Calculated properties

crystal  symmetry  method  calculated electronic band gap [eV]
Ti2GeO6  C2  r2SCAN0  6.54